{"formula": "deprotonation of aqueous C4H6NO4⁻ to give C4H5NO4²⁻ and H⁺", "case": "ligand, in any protonation state: L-aspartate", "xc": "r2SCAN-D4/SMD//B3LYP-D4 with no outer waters and a literature proton hydration energy", "remark": "the same calculation in ωB97M-V/SMD missed its lab check; the method's mean absolute error on like measurements is 3.4 log units", "pKa at 25 °C": 14.1}
{"formula": "aqueous equilibrium C6H21N4³⁺ ⇌ C6H20N4²⁺ + H⁺", "case": "ligand, in any protonation state: triethylenetetramine", "xc": "ωB97M-V/SMD//B3LYP-D4 with 12 explicit outer waters plus a DLPNO-CCSD(T) correction found without them", "remark": "the method's mean absolute error on like measurements is 1.0 log units", "pKa at 25 °C": 8.9}
{"formula": "deprotonation of aqueous [VO2Cl(H2O)3] to give [VO2Cl(OH)]⁻, 2 H2O and H⁺", "xc": "ωB97M-V/C-PCM//B3LYP-D4 with no outer waters and a literature proton hydration energy", "remark": "the same calculation in ωB97M-V/SMD missed its lab check", "pKa at 25 °C": -7.4}
{"formula": "reaction [Ru(C2H3N3)(H2O)5]³⁺ ⇌ [Ru(C2H3N3)(OH)(H2O)4]²⁺ + H⁺ in aqueous solution", "case": "ligand, in any protonation state: 1,2,4-triazole", "xc": "ωB97M-V/SMD//B3LYP-D4 with 12 explicit outer waters", "remark": "this method missed its lab check; the method's mean absolute error on like measurements is 1.6 log units", "pKa at 25 °C": -1.2, "standard Gibbs energy of reaction at 25 °C [kJ/mol]": -6.9}
{"formula": "the aqueous equilibrium [Si(C6H6O7)(OH)3]⁻ ⇌ [Si(C6H5O7)(OH)3]²⁻ + H⁺", "case": "ligand, in any protonation state: citrate", "xc": "r2SCAN-D4/SMD//B3LYP-D4 with no outer waters and a literature proton hydration energy", "remark": "the same calculation in ωB97M-V/SMD missed its lab check; the method's mean absolute error on like measurements is 4.0 log units", "pKa at 25 °C": 6.1}
{"formula": "acid dissociation C3H4NS⁺ ⇌ C3H3NS + H⁺ in water", "case": "ligand, in any protonation state: thiazole", "xc": "ωB97M-V/SMD//B3LYP-D4 with no outer waters and a literature proton hydration energy", "remark": "this method missed its lab check; the method's mean absolute error on like measurements is 3.0 log units", "pKa at 25 °C": -1.4, "standard Gibbs energy of reaction at 25 °C [kJ/mol]": -7.8}
{"formula": "dissociation of aqueous [Ru(H2PO4)(H2O)5]²⁺ into [Ru(HPO4)(H2O)5]⁺ and H⁺", "case": "ligand, in any protonation state: phosphate", "xc": "ωB97M-V/SMD//B3LYP-D4 with 12 explicit outer waters", "remark": "this method missed its lab check; the method's mean absolute error on like measurements is 1.6 log units", "pKa at 25 °C": 0.0, "standard Gibbs energy of reaction at 25 °C [kJ/mol]": -0.2}
{"formula": "dissociation of aqueous [In(C5H7O2)(H2O)4]²⁺ into [In(C5H7O2)(OH)(H2O)3]⁺ and H⁺", "case": "ligand, in any protonation state: acetylacetonate", "xc": "ωB97M-V/SMD//B3LYP-D4 with no outer waters and a literature proton hydration energy", "remark": "this method missed its lab check; the method's mean absolute error on like measurements is 4.1 log units; a structure keeps a stray imaginary mode", "pKa at 25 °C": -0.1, "standard Gibbs energy of reaction at 25 °C [kJ/mol]": -0.4}
{"formula": "loss of H⁺ from [WO2Cl2(OH)(H2O)]⁻ to give [WO2Cl2(OH)2]²⁻ in aqueous solution", "xc": "r2SCAN-D4/SMD//B3LYP-D4 with no outer waters and a literature proton hydration energy", "remark": "the same calculation in ωB97M-V/SMD missed its lab check; the method's mean absolute error on like measurements is 4.0 log units", "pKa at 25 °C": 4.6}
{"formula": "the aqueous equilibrium [Ru(HO2)(H2O)5]²⁺ ⇌ [Ru(HO2)(OH)(H2O)4]⁺ + H⁺", "case": "ligand, in any protonation state: peroxide", "xc": "PBE0-D3(BJ)/SMD//B3LYP-D4 with no outer waters and a literature proton hydration energy", "remark": "the same calculation in ωB97M-V/SMD missed its lab check; the method's mean absolute error on like measurements is 4.1 log units", "pKa at 25 °C": 1.7}
{"formula": "the aqueous equilibrium [Ni(H2O)6]³⁺ ⇌ [Ni(OH)(H2O)5]²⁺ + H⁺", "xc": "PBE0-D3(BJ)/SMD//B3LYP-D4 with 12 explicit outer waters", "remark": "the same calculation in ωB97M-V/SMD missed its lab check; the method's mean absolute error on like measurements is 2.2 log units; a ligand is largely a radical, so the oxidation state is only formal", "pKa at 25 °C": -2.5}
{"formula": "[NiCl(H2O)5]⁺(aq) = [NiCl(OH)(H2O)4](aq) + H⁺(aq)", "xc": "r2SCAN-D4/SMD//B3LYP-D4 with 12 explicit outer waters", "remark": "the same calculation in ωB97M-V/SMD missed its lab check; the method's mean absolute error on like measurements is 2.6 log units", "pKa at 25 °C": 5.3}
{"formula": "the aqueous equilibrium [MoO2(C3H3O4)(OH)(H2O)] ⇌ [MoO2(C3H2O4)(OH)(H2O)]⁻ + H⁺", "case": "ligand, in any protonation state: malonate", "xc": "r2SCAN-D4/SMD//B3LYP-D4 with 12 explicit outer waters", "remark": "the same calculation in ωB97M-V/SMD missed its lab check; the method's mean absolute error on like measurements is 2.6 log units", "pKa at 25 °C": 0.1}
{"formula": "dissociation of aqueous [Ru(C6H5O2)(H2O)4]²⁺ into [Ru(C6H4O2)(H2O)4]⁺ and H⁺", "case": "ligand, in any protonation state: catecholate", "xc": "LC-ωPBE-D3(BJ)/SMD//B3LYP-D4 with no outer waters and a literature proton hydration energy", "remark": "the same calculation in ωB97M-V/SMD missed its lab check; the method's mean absolute error on like measurements is 4.1 log units", "pKa at 25 °C": -0.6}
{"formula": "formation of [Zn(C3H4N2)(OH)(H2O)3]⁺(aq) from [Zn(C3H4N2)(H2O)5]²⁺(aq) with release of H⁺ and H2O into solution", "case": "ligand, in any protonation state: imidazole", "xc": "ωB97M-V/SMD//B3LYP-D4 with 12 explicit outer waters", "remark": "this method missed its lab check; the method's mean absolute error on like measurements is 1.6 log units", "pKa at 25 °C": 8.2, "standard Gibbs energy of reaction at 25 °C [kJ/mol]": 46.9}
{"formula": "aqueous speciation reaction [Ge(OH)4] + H2O = [Ge(OH)5]^- + H^+", "xc": "r2SCAN-D4/SMD//B3LYP-D4 with no outer waters and a literature proton hydration energy", "remark": "the same calculation in ωB97M-V/SMD missed its lab check; the method's mean absolute error on like measurements is 4.0 log units", "pKa at 25 °C": 10.8}
{"formula": "dissociation of aqueous [Ru(C3H4N2)(H2O)5]²⁺ into [Ru(C3H4N2)(OH)(H2O)4]⁺ and H⁺", "case": "ligand, in any protonation state: pyrazole", "xc": "PBE0-D3(BJ)/SMD//B3LYP-D4 with no outer waters and a literature proton hydration energy", "remark": "the same calculation in ωB97M-V/SMD missed its lab check; the method's mean absolute error on like measurements is 4.1 log units", "pKa at 25 °C": 10.5}
{"formula": "solution-phase ionization [OsO4(OH)]⁻ + H2O ⇄ [OsO4(OH)2]²⁻ + H⁺ (solvent: water)", "xc": "PBE0-D3(BJ)/SMD//B3LYP-D4 with no outer waters and a literature proton hydration energy", "remark": "the same calculation in ωB97M-V/SMD missed its lab check; the method's mean absolute error on like measurements is 4.1 log units", "pKa at 25 °C": 23.7}
{"formula": "the aqueous equilibrium [Sc(OH)(H2O)5]²⁺ ⇌ [Sc(OH)2(H2O)4]⁺ + H⁺", "xc": "r2SCAN-D4/SMD//B3LYP-D4 with 12 explicit outer waters", "remark": "the same calculation in ωB97M-V/SMD missed its lab check; the method's mean absolute error on like measurements is 2.6 log units", "pKa at 25 °C": 4.4}
{"formula": "ionization of [Hf(C2H3O2)(OH)3(H2O)2] in water to its conjugate base [Hf(C2H3O2)(OH)4(H2O)]⁻ and H⁺", "case": "ligand, in any protonation state: acetate", "xc": "ωB97M-V/SMD//B3LYP-D4 with no outer waters and a literature proton hydration energy", "remark": "this method missed its lab check; the method's mean absolute error on like measurements is 4.1 log units", "pKa at 25 °C": 6.1, "standard Gibbs energy of reaction at 25 °C [kJ/mol]": 34.8}
{"formula": "[In(C6H4O2)(H2O)4]⁺(aq) = [In(C6H4O2)(OH)(H2O)3](aq) + H⁺(aq)", "case": "ligand, in any protonation state: catecholate", "xc": "ωB97M-V/SMD//B3LYP-D4 with no outer waters and a literature proton hydration energy", "remark": "this method missed its lab check; the method's mean absolute error on like measurements is 4.1 log units", "pKa at 25 °C": 2.0, "standard Gibbs energy of reaction at 25 °C [kJ/mol]": 11.5}
{"formula": "the aqueous equilibrium [Ce(C6H5O2)(H2O)7]²⁺ ⇌ [Ce(C6H4O2)(H2O)7]⁺ + H⁺", "case": "ligand, in any protonation state: catecholate", "xc": "ωB97M-V/SMD//B3LYP-D4 with no outer waters and a literature proton hydration energy", "remark": "this method missed its lab check; the method's mean absolute error on like measurements is 4.1 log units", "pKa at 25 °C": 6.3, "standard Gibbs energy of reaction at 25 °C [kJ/mol]": 35.8}
{"formula": "ionization of [PtCl(OH)3(H2O)2] in water to its conjugate base [PtCl(OH)4(H2O)]⁻ and H⁺", "xc": "LC-ωPBE-D3(BJ)/SMD//B3LYP-D4 with no outer waters and a literature proton hydration energy", "remark": "the same calculation in ωB97M-V/SMD missed its lab check; the method's mean absolute error on like measurements is 4.1 log units", "pKa at 25 °C": 5.3}
{"formula": "the aqueous equilibrium [WO2(C2O4)(OH)(H2O)]⁻ ⇌ [WO2(C2O4)(OH)2]²⁻ + H⁺", "case": "ligand, in any protonation state: oxalate", "xc": "ωB97M-V/C-PCM//B3LYP-D4 with no outer waters and a literature proton hydration energy", "remark": "the same calculation in ωB97M-V/SMD missed its lab check", "pKa at 25 °C": 4.5}